Relaxed structures from a DFT study of the gas-phase ligand exchange CuI + SiH(CH3)3 → CuH + SiI(CH3)3

They can include metastable forms and fragments. Learned potentials proposed many of the starting structures.

The reactants' complex (3 C, 1 Cu, 10 H, 1 I and 1 Si atoms, singlet), relaxed in ωB97X-D3(BJ):
16
pbc="F F F"
Cu -0.083 1.043 -2.174
I -1.018 0.553 -4.311
C -1.709 0.056 0.307
H -2.169 -0.259 -0.642
H -2.146 1.023 0.599
H -1.975 -0.686 1.079
Si 0.144 0.164 0.171
H 0.55 1.394 -0.743
C 0.936 0.738 1.755
H 0.762 -0.008 2.547
H 2.024 0.863 1.639
H 0.512 1.696 2.092
C 0.922 -1.395 -0.484
H 0.784 -2.208 0.248
H 0.464 -1.708 -1.434
H 2.003 -1.265 -0.648
